Q: What does r2SCAN on HSE06 geometries give for B_Si in alpha-quartz silica (P3₂21, no. 154) (charge 0, spin 1/2, about C1 symmetry, nucleus: Si with 4 O at 1.61 to 1.62 Å, 4.18 Å from the atom with the most spin)?
A: The net spin within the atom's Voronoi cell is 0.000 electrons.

Task: estimate the HSE06 result for Pt_Si in β-silicon nitride (charge +1, spin 1/2, about Cs symmetry, nucleus: Si with 4 N at 1.72 to 1.73 Å, 3.15 Å from the atom with the most spin, mean of 2 alike).
Answer: net spin within the atom's Voronoi cell 0.007 electrons, atomic s spin population ρ_s (PAW sphere) 0.001 electrons, p contribution to the site's PAW-sphere spin magnetisation 0.002 electrons and d-orbital spin population in the atom's PAW sphere 0.004 electrons

Q: What does PBEsol on HSE06 geometries give for Al on Si's site next to S on Si's site in diamond cubic Si (Fd-3m) (charge 0, spin 1/2, about Cs symmetry, nucleus: Si with 4 Si at 2.35 to 2.36 Å, 3.65 Å from the atom with the most spin, mean of 2 alike)?
A: The net spin within the atom's Voronoi cell is 0.024 electrons.

Task: estimate the r2SCAN on HSE06 geometries result for the V_C–Mg_Si complex in 4H-silicon carbide (4H polytype, charge -1, spin 1/2, on the hexagonal site of C and the quasi-cubic site of Si, about Cs symmetry, nucleus: Si with 4 C at 1.88 to 1.89 Å, 3.03 Å from the atom with the most spin, mean of 2 alike).
Answer: net spin within the atom's Voronoi cell 0.016 electrons

Q: What does PBEsol on HSE06 geometries give for the V_Ga–N_As complex in cubic gallium arsenide (charge -2, spin 1/2, about C1 symmetry, nucleus: Ga with 4 As at 2.46 to 2.50 Å, 2.47 Å from the atom with the most spin)?
A: The net spin within the atom's Voronoi cell is 0.030 electrons.

Q: What does r2SCAN on HSE06 geometries give for Ta_Hf in monoclinic hafnia (P2₁/c, no. 14) (charge -1, spin 1, about C1 symmetry, nucleus: Hf with 7 O at 2.06 to 2.25 Å, 3.39 Å from the atom with the most spin)?
A: The net spin within the atom's Voronoi cell is 0.019 electrons.

Q: What does DD-PBE0 on HSE06 geometries give for V_N in sinoite (disilicon dinitride oxide) (charge -2, spin 1/2, about C1 symmetry, nucleus: Si with 1 O at 1.69 Å, 2 N at 1.77 to 1.80 Å and 1 Si at 2.37 Å, 2.37 Å from the atom with the most spin)?
A: The net spin within the atom's Voronoi cell is 0.177 electrons.

Q: What does HSE06 give for V_Ge in zinc-blende SiGe (an ordered alloy, charge -1, spin 1/2, about Cs symmetry, nucleus: Si with 4 Ge at 2.40 to 2.43 Å, 7.52 Å from the atom with the most spin) (remark: a lower, rearranged state exists; the state is in doubt; the ground state is unsure)?
A: The net spin within the atom's Voronoi cell is 0.034 electrons, the atomic s spin population ρ_s (PAW sphere) is 0.003 electrons, the p contribution to the site's PAW-sphere spin magnetisation is 0.013 electrons and the d-orbital spin population in the atom's PAW sphere is 0.001 electrons.

Task: estimate the HSE06 result for a vacancy of O in rutile TiO2 (P42/mnm) (charge +1, spin 1/2, about Cs symmetry, nucleus: Ti with 6 O at 1.91 to 1.99 Å, 3.51 Å from the atom with the most spin) (remark: the defect's images may have set the spin's place; its structure isn't quite that of the measured centre).
Answer: net spin within the atom's Voronoi cell 0.019 electrons, atomic s spin population ρ_s (PAW sphere) 0.001 electrons, p contribution to the site's PAW-sphere spin magnetisation 0.001 electrons and d-orbital spin population in the atom's PAW sphere 0.020 electrons

Task: estimate the HSE06 result for V_Zr in HZO (HfZrO₄) (Pc, no. 7) (polar orthorhombic phase, Hf and Zr in alternate (001) planes, charge -1, spin 1/2, about C1 symmetry, nucleus: Hf with 7 O at 2.05 to 2.32 Å, 4.18 Å from the atom with the most spin) (remark: the state is in doubt).
Answer: net spin within the atom's Voronoi cell 0.000 electrons

Task: estimate the DD-PBE0 on HSE06 geometries result for the V_P–V_In complex in zinc-blende indium phosphide (F-43m, no. 216) (charge +1, spin 1/2, about Cs symmetry, nucleus: In with 4 P at 2.53 to 2.58 Å, 2.55 Å from the atom with the most spin, mean of 2 alike).
Answer: net spin within the atom's Voronoi cell 0.007 electrons

Q: What does DD-PBE0 on HSE06 geometries give for the V_O–V_O complex in monoclinic zirconium dioxide (P2₁/c, no. 14) (charge -1, spin 1/2, on the O site with 4 Zr at a mean 2.21 Å and the O site with 4 Zr at a mean 2.21 Å, about Ci symmetry, nucleus: Zr with 5 O at 2.06 to 2.26 Å, with the most spin, mean of 2 alike)?
A: The net spin within the atom's Voronoi cell is 0.280 electrons.

Task: estimate the HSE06 result for the N_O–C_Al complex in α-aluminum oxide (charge -1, spin 1/2, about C1 symmetry, nucleus: Al with 6 O at 1.75 to 2.13 Å, 3.12 Å from the atom with the most spin) (remark: this charge is never the stable one).
Answer: net spin within the atom's Voronoi cell 0.008 electrons, atomic s spin population ρ_s (PAW sphere) 0.002 electrons, p contribution to the site's PAW-sphere spin magnetisation 0.002 electrons and d-orbital spin population in the atom's PAW sphere 0.001 electrons

Q: What does PBEsol on HSE06 geometries give for Ti_Sn in rutile tin dioxide (charge +1, spin 1/2, about C2v symmetry, nucleus: Sn with 6 O at 2.05 to 2.09 Å, 4.83 Å from the atom with the most spin, mean of 4 alike)?
A: The net spin within the atom's Voronoi cell is -0.001 electrons.

Q: What does r2SCAN on HSE06 geometries give for V_Ga in cubic gallium phosphide (charge 0, spin 3/2, about Td symmetry, nucleus: Ga with 4 P at 2.36 Å, 4.58 Å from the atom with the most spin, mean of 12 alike)?
A: The net spin within the atom's Voronoi cell is -0.002 electrons.

Q: What does r2SCAN on HSE06 geometries give for Mn_Ga in beta-gallium(III) oxide (charge 0, spin 2, on the Ga site with 6 O at a mean 2.00 Å, about C1 symmetry, nucleus: O with 2 Ga at 1.81 to 1.90 Å and 1 Mn at 2.07 Å, 2.07 Å from the atom with the most spin)?
A: The net spin within the atom's Voronoi cell is 0.094 electrons.